Calculated properties

crystal; case; theory; remark; result
free-standing HfO₂ slab (parent phase: tetragonal P42/nmc, orientation: (112), cation layers: 8); orientation given for a 3.6 × 3.6 × 5.2 Å bulk cell, 1×2 slab cell, adsorbate-free; one-shot HSE06 on r2SCAN+rVV10 orbitals and geometries; "not checked against measurements; it may have no barrier to the lower form; only metastable; the k-mesh can miss a band edge"; "VBM depth below the mean vacuum level of the two faces 7.09 eV; electron affinity averaged over both surfaces 1.79 eV; calculated band gap (counting any surface states) 5.30 eV"
unsupported (111) nanosheet comprising 5 cationic layers of m-Hf₀.₅Zr₀.₅O₂ (P21/c); Hf and Zr on alternating planes, each surface covered with 3 H₂O per 49 Å² cell; one-shot HSE06 on r2SCAN+rVV10 orbitals and geometries; "this method missed its lab check; sensitive to the arrangement of H; the k-mesh can miss a band edge"; "E_vac − E_VBM(bulk) on the side with the higher vacuum level 7.46 eV; IE from the bulk valence band edge (lower-E_vac face) 7.41 eV"
antipolar Pbca ZrO₂ (100) slab in vacuum (6 cation layers); indices referred to a 10.1 × 5.3 × 5.1 Å cell, in-plane lattice parameters optimized, as-cut areas used, clean surfaces; HSE06 on r2SCAN+rVV10 geometries; "not checked against measurements; the k-mesh can miss a band edge"; "VBM depth below the mean vacuum level of the two faces 8.17 eV; electron affinity averaged over both surfaces 3.03 eV; calculated band gap (counting any surface states) 5.13 eV"